compound & space group & case & method & remark & result \\
\hline
V_O near the SiO$_2$/4H-SiC interface, polar (0001) and (000-1) faces & - & 5.2 Å into the amorphous SiO2 from interface 1, the Si face, (0001), of 4H-SiC against SiO2, total charge 0, reaction: Si-Si + HF → Si-F + H-Si & RPBE & one path at one site in one model; not checked against measurements & E$_{IS}$ − E(site⁰) − E(HF, gas) 0.24 eV; transition-state energy relative to the isolated neutral site and gas-phase HF 1.82 eV; E$_{FS}$ relative to neutral site + HF(g) -1.35 eV \\
RuAl(110) slab, initially bare, with Cl surface coverage of 12.0 atoms per square nanometre & - & reaction 1/2 Cl2(g) → Cl(surface), 1.00 nm² cell & rev-vdW-DF2//r2SCAN+rVV10 & r2SCAN+rVV10 missed its lab check; a rebuilt layer, which a real surface needn't reach; r2SCAN+rVV10's magnetism here may be an artefact & mean reaction energy between zero coverage and this coverage -1.90 eV; coverage-averaged reaction energy, 8.0 nm⁻² → this coverage -1.30 eV \\
the reaction cyclo[CH2CH2CH2CH2CH]* → cyclo[CH2CH2CH2CHCH]* + H* on Sc/Si-terminated ScSi(010) (axes c < a < b) & - & - & rev-vdW-DF2 & not checked against measurements; the program warned about an electronic state & reaction energy at infinite separation of the adsorbed species 0.39 eV \\
gas-phase reaction CoF2 + H2 → CoHF + HF & - & - & transition-state theory on r2SCAN-D4//PBE0-D3(BJ) & not checked against measurements; the saddle lies below the separated products; the program warned about an electronic state; oxidative addition wasn't searched & base-10 logarithm of the per-molecule reaction rate in s⁻¹ at 200 °C and p(co-reactant) = 100 Pa -4.4; base-10 logarithm of the per-molecule reaction rate in s⁻¹ at 300 °C and p(co-reactant) = 100 Pa -2.7; base-10 logarithm of the per-molecule reaction rate in s⁻¹ at 400 °C and p(co-reactant) = 100 Pa -1.6 \\
wurtzite AlN co-doped with Zn (8.33% of cation sites) and Hf (8.33% of cation sites) & - & (0001) film at -3% biaxial strain, one quasi-random Al40Zn4Hf4N48 cell & DFT (LDA) & not checked against measurements & clamped static relative permittivity perpendicular to the c axis 8.61; ε$_{33}$^S (static) 10.87 \\
α-cristobalite SiO2(101) with 4.9 single silanols per nm² & - & etch step (*O)3Sn(OH) + HF(g) + H2O(g) → (*O)3SnF + H2O(g) + H2O(g) (HF replacing OH, with H2O as the proton's relay; Sn in place of the reacting Si atom), 1.63 nm² cell & r2SCAN+rVV10 & a lower adsorbed state, with the proton already passed, may exist; the saddle covers only a later part of the step & zero-point energy correction to the barrier relative to the adsorbed reactant 0.02 eV \\
tungsten carbide WC & P$\bar{6}$m2 & Cu diffusing by the vacancy mechanism, on W's site, paired with a vacancy of W & optB86b-vdW on r2SCAN geometries & the same calculation in r2SCAN missed its lab check & diffusion activation energy at constant vacancy concentration 2.69 eV \\
CH$_3$CHNCH$_3$ on the Al-terminated (001) surface of θ-phase CuAl$_2$ & - & - & RPBE//rev-vdW-DF2 & the same calculation in rev-vdW-DF2 missed its lab check & adsorption energy (negative values indicate binding) -1.15 eV; E$_{form}$ (ref. CH$_4$(g), NH$_3$(g), H$_2$(g)) 2.65 eV \\
the gas-phase dissociation Ir(hfac)(CO)2 → Ir(hfac)(CO) + CO & - & hfac: hexafluoroacetylacetonato & ωB97M-V//ωB97X-D3(BJ) & not checked against measurements & ΔE$_{diss}$(0 K) 2.83 eV \\
adsorbate-free Ru(0001) & - & surface Ru atom (bonded to 9 Ru, and to S of the adsorbate; level with the adsorbate-free surface's top heavy atom) beside intact adsorbed thiophene, coverage 0.99 per nm² & r2SCAN+rVV10 & at best metastable, as a reacted form is lower & lower end of the Ru–Ru bond-length range 2.60 Å; d$_{max}$(Ru–Ru) 2.73 Å; Ru(surface)-S(adsorbate) bond distance 2.35 Å \\
pre-reaction adduct MoO$_2$Br$_2$·HOSiH$_2$OSiH$_2$OH that goes on to form MoO(OSiH$_2$OSiH$_2$OH)(OH)Br$_2$ in the gas phase & - & singlet; second reactant: a molecular model of a pair of neighbouring silanols; surface modeled: silica & PBE0-D3(BJ)//ωB97X-D3(BJ) & not checked against measurements & relative enthalpy at 298 K (vs. separated reactants) -44.4 kJ/mol \\
an adlayer of C2H5 on Al/Rh-terminated RhAl(110) & - & 1.01 nm² cell & rev-vdW-DF2 & at best metastable in rev-vdW-DF2; a forced packing, past saturation & work function at a coverage of 11.9 per nm² 3.98 eV; mean net charge per adsorbate from Bader analysis, coverage 11.9 per nm² -0.42 e \\
Cu$_2$O(100) slab with 5.6 bridge-bonded OH per nm² (native Cu oxide model) & - & reaction O-H* + RuO4 → O-RuO3(OH)*, 1.43 nm² cell & r2SCAN+rVV10 & this method missed its lab check on barriers; a lower path may exist; a structure isn't fully relaxed; the path was followed in a higher electronic state & transition-state energy referenced to the reactants at infinite separation -1.33 eV \\
amorphous mixed oxide of indium, gallium and zinc in the atomic proportions 2:1:1 & - & In atom (bonded to 6 O; 3.93 Å from the defect) at interstitial H (charge +1; as a hydroxyl; nearest metals In at 2.6 Å, In at 2.7 Å, In at 2.7 Å, Zn at 2.8 Å and Ga at 3.2 Å) & LAK on r2SCAN geometries & such values missed their lab check, which had only other elements; a learned potential made the glass & ¹¹⁵In NQCC (C_Q) 198 MHz \\
Au(111) with a terrace F density of 0.9 per nm² & - & etch step *AuF2 + *F → AuF3(g) (the Au is an adatom, and takes F from the terrace), 1.16 nm² cell & r2SCAN+rVV10 & - & zero-point-energy contribution to the activation barrier 0.00 eV; zero-point vibrational energy correction to the reaction energy, final state the separated products 0.00 eV \\
an O vacancy with added H near the interface of amorphous Al2O3 on amorphous InGaZnO4 & - & 5.1 Å into the amorphous Al2O3 from interface 1 & DFT-r2SCAN & one site in one model; a nearby site is lower; a lower state of another sort isn't counted; a lower structure may be missing; the passivant doesn't stay bonded at the defect; not checked against measurements & E$_b$(H) referenced to H interstitial 5.2 Å inside a-Al$_2$O$_3$, bound > 0, E$_F$ = E$_V$ of a-InGaZnO$_4$ 0.67 eV; E$_B$, positive when bound, relative to interstitial H 5.2 Å deep in amorphous Al$_2$O$_3$, E$_F$ = E$_{CBM}$ of amorphous InGaZnO$_4$ 0.67 eV \\
one H2O molecule on free-standing monolayer h-BN with a triangular nine-atom hole (six B and three N) whose 9 rim atoms each carry one H & - & at the transition state for passing through & r2SCAN+rVV10 & the top lies outside the opening, and another way may avoid it & hole enlargement (displacement away from the guest in the sheet plane, averaged over the nearest atoms) -0.02 Å; maximum displacement d$_{max}$ of any atom in the sheet 0.13 Å; substrate deformation energy 0.01 eV; net spin moment 0.00 μB \\
electron-attachment-induced cleavage of vapor-phase SeOF$_2$ into neutral SeF$_2$ and the atomic oxygen anion & - & - & r2SCAN-D4//ωB97X-D3(BJ) & not checked against measurements & thermodynamic threshold (T = 0 K) 3.27 eV \\
Zn in place of one Ni atom 3.8 Å below the Si-terminated NiSi2(111) surface & - & - & rev-vdW-DF2 & this method missed its lab check on pure metals & Zn_Ni defect formation energy (μ_Zn from solid Zn, μ_Ni from ferromagnetic bulk Ni) 2.94 eV \\
4H-SiC & - & Vac$_{C}$-O$_{C}$ complex, 4H polytype, charge +1, spin 1/2, on the hexagonal site of C and the quasi-cubic site of C, about Cs symmetry & PBEsol on HSE06 geometries & - & combined contribution of all carbon atoms to the net spin magnetisation 0.37 electrons; combined contribution of all oxygen atoms to the net spin magnetisation 0.00 electrons; combined contribution of all silicon atoms to the net spin magnetisation 0.64 electrons \\
an extra Ru atom in amorphous SiBCN with 8% H & - & charge 0, mean over cells & DD-PBE0 on r2SCAN geometries & not checked against measurements; the glass is a bond-switching model; the guest binds to a flaw of the glass in some cells; a saddle is unconfirmed; may be too low, as a lower state was found; an electronic state is unsure & ΔE‡ for 10 Å migration from the lowest-energy site 4.00 eV \\
amorphous mixed oxide of indium, gallium and zinc in the atomic proportions 1:1:4 & - & In atom (with a share of the trapped electrons; neighbours O at 2.10, 2.18, 2.23 and 2.26 Å; nearest metal In at 2.79 Å; 2.48 Å from the defect) at interstitial H (charge -1; as a hydroxyl; nearest metals In at 2.5 Å, Zn at 2.7 Å, Zn at 2.7 Å, Zn at 2.7 Å and Zn at 2.7 Å) & DFT-r2SCAN & such values missed their lab check, which had only other elements; a learned potential made the glass; metals trap two of the electrons, and in HSE06 such forms are almost never as stable as charge +1; includes a lasting rearrangement of the glass & ¹¹⁵In NQCC (C_Q) 165 MHz; electric-field-gradient (EFG) asymmetry η 0.65 \\
C & Fd-3m & Ge on C's site, neutral, 1e20 defects/cm³ & r2SCAN + T-matrix and Boltzmann transport & this method missed its lab check & LTC at 300 K with a 20 nm boundary MFP 62.9 W m-1 K-1; LTC at 300 K with a 100 nm boundary MFP 169 W m-1 K-1; LTC at 300 K with a 1000 nm boundary MFP 319 W m-1 K-1 \\
clean cubic TaN(100) in a distorted geometry & - & surface Ta atom (bonded to 5 N, and to O of the adsorbate; 0.6 Å below the adsorbate-free surface's top heavy atom) beside intact adsorbed EtOH, coverage 0.65 per nm² & RPBE ΔSCF on r2SCAN+rVV10 geometries & its lab check passed, but had no case like this; the thin slab distorts; the surface is metastable, as it has a lower form; the slab is probably too thin, so it may be 0.4 eV off & ΔBE(Ta 4f7/2) vs. the substrate peak -0.10 eV \\
the reaction IrF6* + B* → IrF5* + BF* on Ir(111) & - & - & rev-vdW-DF2 & this method missed its lab check; the saddle is only one stage's, and another may be higher; DFT didn't follow the whole path & activation energy E$_a$ (reference: reactants adsorbed separately) 0.41 eV \\
β-Si$_3$N$_4$ (0001) surface with NH$_2$ and NH densities of 6.0 and 6.0 nm⁻², respectively & - & reaction N-SiH(NMe2)2* + NH3 → N-SiH(NH2)(NMe2)* + HNMe2 (co-reactant's ligand exchange; following N-H* + SiH(NMe2)3 → N-SiH(NMe2)2* + HNMe2; the grafted Si is bonded to one NH of the surface), 1.50 nm² cell & transition-state theory on rev-vdW-DF2//r2SCAN+rVV10 & r2SCAN+rVV10 missed its lab check on barriers & log10[k(300 °C)/s⁻¹], starting from the adsorbed state -2.2; log10[k(400 °C)/s⁻¹], starting from the adsorbed state -0.2 \\
gaseous Si(NMe2)(OMe)2 & - & name: (dimethylamido)dimethoxosilicon & B2GP-PLYP-D3(BJ)//ωB97X-D3(BJ) & not checked against measurements & IP_vert 7.06 eV; ionization energy (adiabatic) 5.53 eV; EA_v 0.31 eV; adiabatic electron affinity E$_{ea}$ 1.16 eV; anion VDE 2.02 eV \\
one W atom on unsupported 1H-MoS$_2$ monolayer at 4% biaxial tensile strain with a closest pair of S vacancies split between the two faces & - & - & r2SCAN+rVV10 & this method missed its lab check & E$_b$ at the lowest-energy site, relative to the free atom (positive = bound) 6.35 eV; energy at the penetration transition state, referenced to the free atom -4.55 eV; energy change on moving one W atom from the bulk to its most stable site 2.01 eV; transition-state energy of through-layer migration, bulk tungsten as reference 3.81 eV; energy relative to an adatom on the pristine sheet at its deepest site -1.39 eV; transition-state energy for passing through the sheet, relative to an adatom on the pristine sheet 0.40 eV \\
ZrO$_2$:Al (Pca2₁, 6.25% cation-site substitution, 1.56% of O sites vacant for charge balance) & - & (001) film at -1% biaxial strain, one quasi-random Zr30Al2O63 cell & r2SCAN+rVV10 & not checked against measurements & a-axis lattice parameter 5.204 Å; cell length b 4.993 Å; unit-cell parameter c 5.099 Å \\
InGaZnO$_4$ (amorphous, quench rate = 270 K/ps) & - & O atom (neighbours Ga at 1.89 Å (which has 4 O), In at 2.06 Å (5 O), In at 2.07 Å (5 O); 2.47 Å from the defect) at interstitial H (charge -1; as H on metal; nearest metals Ga at 1.8 Å, Zn at 1.8 Å, Zn at 2.0 Å, Ga at 2.7 Å and In at 3.5 Å) & DFT-r2SCAN & such values missed their lab check; a learned potential made the glass; usually not the lowest form at this charge & electric quadrupole coupling constant C_Q of the O-17 nucleus 6.25 MHz; electric-field-gradient (EFG) asymmetry η 0.23 \\
(Al, Gd)-codoped ZrO$_2$ in the antipolar Pbca structure (3.12% and 3.12% cation substitution, respectively, with compensating vacancies at 1.56% of O sites) & - & stress-free, one quasi-random Zr30AlGdO63 cell & HSE06 on r2SCAN+rVV10 geometries & not checked against measurements; 4f levels left out & HOMO energy relative to the polar Pca2_1 phase, anion-aligned -0.12 eV; CBM relative to the polar Pca21 phase's CBM, anion-aligned 0.08 eV \\
tetragonal MgF$_2$ & - & point defect Li$_{Mg}$, with the pure elements as reservoirs & rev-vdW-DF2 with HSE06 band edges & not checked against measurements & defect formation energy at mid-gap 2.98 eV; thermodynamically stable charge state at E$_F$ = E$_{VBM}$ + E$_g$/2 -1 e \\